Q: What does r²SCAN+rVV10 give for NaBiTi₂O₆ [P4/mmm, No. 123] (remark: doubtful: it includes the strain energy of another functional's geometry)?
A: The ΔEf is -2.7 eV atom⁻¹.

Task: estimate the DFT (PBEsol) result for Co₃Ag [I4/mmm, No. 139] (magnetic ordering: ferromagnetic) (remark: doubtful: it includes the strain energy of another functional's geometry).
Answer: ΔEf 0.4 eV atom⁻¹

Q: What does DFT (PBEsol) give for AuMn [Pm3̄m, No. 221] (remark: not the ground state)?
A: The ΔEf is 0.1 eV atom⁻¹.

Q: What does PBE+U give for GdEuP6 [C2/m]?
A: The ΔEf is -0.7 eV atom⁻¹.